Simulation summary

Compound, Space group, Method, Mean Bader basin volume (Ta) [Å³], Mean Bader basin volume (Nb) [Å³]
Ta8Nb3, "C2/m, monoclinic", DFT-r2SCAN, 18.4, 17.0